Computed values

According to r2SCAN+rVV10, CuMn2Na2P2Cl in P4/nmm has a net spin moment of 0.0 μB per atom. According to r2SCAN, ZnSr2TeO6 in P2_1/c has a net spin moment of 0.0 μB per atom. At the r2SCAN level, Pb2FeC6N6 in P-3 shows a net spin moment of 0.0 μB per atom. At the r2SCAN+U level, V2Cr3O10 in P2_1/c shows a net spin moment of 0.5 μB per atom. According to r2SCAN+rVV10, Co2Ca3O4Br2 in Immm (remark: the magnetic order is undecided) has a net spin moment of 0.0 μB per atom. According to r2SCAN, Zn4NiCa5 in P-1 has a net spin moment of 0.0 μB per atom. According to r2SCAN, Cu4NiO5 in Imm2 has a net spin moment of 0.0 μB per atom. According to BEEF-vdW, Pd3Sn in Pm-3m has a net spin moment of 0.0 μB per atom. According to r2SCAN+rVV10, Hf2CO2 in P-3m1 has a net spin moment of 0.0 μB per atom. According to PBE, SrReN3 in C2/c has a net spin moment of 0.0 μB per atom. At the r2SCAN level, RbWF7 in R3 shows a net spin moment of 0.0 μB per atom. According to PBE, Rb4SnO4 in P-1 has a net spin moment of 0.0 μB per atom. According to r2SCAN, MnAs2 in I4/mcm has a net spin moment of 0.7 μB per atom. According to r2SCAN, NaPd3SiP in Imm2 has a net spin moment of 0.0 μB per atom. According to r2SCAN+U, Co2Cs2O5 in C2/m has a net spin moment of 0.7 μB per atom. At the r2SCAN level, Mn2NpSi2 in Immm shows a net spin moment of 0.0 μB per atom. At the r2SCAN+rVV10 level, RuP3 in P-1 shows a net spin moment of 0.0 μB per atom. At the r2SCAN level, CaEu3PdN2 in R3m (remark: the magnetic order is undecided) shows a net spin moment of 0.0 μB per atom. According to r2SCAN, MnCuTe2 in Pca2_1 has a net spin moment of 1.0 μB per atom. At the PBE level, CdZnSi2As4 in I-42m shows a net spin moment of 0.0 μB per atom. According to HSE06, ZrPbBaO4 in Cm has a net spin moment of 0.0 μB per atom. According to r2SCAN, Ga11Fe2Lu2 in I4/mmm has a net spin moment of 0.0 μB per atom. At the HSE06 level, AuNiF6 in R-3 shows a net spin moment of 0.1 μB per atom. At the r2SCAN level, MnNpF6 in P21/m shows a net spin moment of 1.0 μB per atom.